Crystal  Space group  System  Functional  Remark  Result  experiment
Cd2PbSeTe2  P3m1, No. 156  under 2 GPa  r2SCAN+SOC  -  atomic volume 34.7 Å3/atom  -
SnThTe3  P2_1/m, No. 11  -  DFT-PBEsol  without LO-TO splitting  ω_max(Γ) 147 cm⁻¹  -
Cu2Pt2Co  P-3m1, No. 164  -  MACE-MPA-0 (machine-learned potential)  without LO-TO splitting  ω_max(Γ) 231 cm⁻¹  -
FeCo2B  Pnma  -  DFT-PBEsol  -  average DOS within approximately ±0.4 eV of the Fermi level 0.951 states/eV per atom; spin polarisation in the vicinity of the Fermi level -49.89 %; maximum local spin moment 2.269 μ_B  -
Zr5Ge3  P6_3/mcm, No. 193  under 6 GPa  DFT-PBEsol  -  calculated E_gap 0.00 eV  Zr5Ge3 (P63/mcm) at ambient pressure: band gap = 0 eV (metallic, no gap)
ZnAg3KC6N6  P312, No. 149  keeping the KAg3CdC6N6 lattice  DFT (r2SCAN)  doubtful: it relaxed to a cell whose proportions differ from the given one's by over 8%  calculated direct gap Eg,dir 2.821 eV  -
AlCoIrMn  F-43m, No. 216  -  DFT (r2SCAN)  -  atomic volume 12.7 Å3/atom  -
ReSTe  P-6m2, No. 187  -  rev-vdW-DF2  -  calculated E_gap 0.00 eV  -